Calculated properties

Crystal, System, Functional, Remark, Oxygen-17 quadrupolar coupling C_Q [MHz]
a-InGaZnO4 obtained at a quenching rate of 270 K ps⁻¹, "O atom (bonded to 1 In and 3 Zn at 1.91 to 2.30 Å), defect-free, quenched sample 4", LAK on r2SCAN geometries, such values missed their lab check; a learned potential made the glass, 3.34